{"compound": "MgZr2Ti", "space_group": "P4/mmm", "system": "(110) surface, 6.4 Å film", "method": "r2SCAN meta-GGA", "mean nearest-neighbor separation [Å]": 2.944, "distance between the top and bottom atomic planes of the slab [Å]": 4.423, "shortest interatomic distance [Å]": 2.806}
{"compound": "BaZnTiSe₄", "system": "(100)-oriented slab, about 12 Å thick (on the ordered crystal's own axes), with Te for the outermost Se", "method": "GGA-PBEsol", "mean nearest-neighbor separation [Å]": 2.568, "vertical height h between the lowest and highest atoms [Å]": 11.41, "nearest-neighbour distance from a substitution site to the rest of the slab [Å]": 2.594}
{"compound": "(100) MgGaAs surface", "space_group": "C2", "system": "14.8 Å film", "method": "HSE06 hybrid DFT", "mean nearest-neighbor separation [Å]": 2.542, "distance between the top and bottom atomic planes of the slab [Å]": 13.86, "shortest interatomic distance [Å]": 2.441}
{"compound": "Ti2Ni3Cu3", "space_group": "R32", "system": "(10-10) surface, 3.9 Å film", "method": "r2SCAN meta-GGA", "mean nearest-neighbor separation [Å]": 2.359, "distance between the top and bottom atomic planes of the slab [Å]": 2.607, "shortest interatomic distance [Å]": 2.305}
{"compound": "LaYAgCu", "space_group": "P4mm", "system": "(110) surface, 7.5 Å film", "method": "r2SCAN meta-GGA", "mean nearest-neighbor separation [Å]": 2.952, "distance between the top and bottom atomic planes of the slab [Å]": 5.262, "shortest interatomic distance [Å]": 2.803}
{"compound": "As", "space_group": "P-3m1", "system": "free-standing 2D crystal, 2 layers", "method": "r2SCAN+D3(BJ)", "mean nearest-neighbor separation [Å]": 2.474, "vertical height h between the lowest and highest atoms [Å]": 6.020, "avg. interlayer spacing [Å]": 4.650}
{"compound": "(0001) Fe₄Ni surface", "space_group": "R-3m", "system": "10.0 Å film", "method": "r2SCAN meta-GGA", "mean nearest-neighbor separation [Å]": 2.521, "distance between the top and bottom atomic planes of the slab [Å]": 8.218, "shortest interatomic distance [Å]": 2.496}
{"compound": "(100) UIr₂Ge₂ surface", "space_group": "P4/nmm", "system": "8.3 Å film", "method": "GGA-PBEsol", "remark": "not the ground state", "mean nearest-neighbor separation [Å]": 2.533, "distance between the top and bottom atomic planes of the slab [Å]": 6.968, "shortest interatomic distance [Å]": 2.420}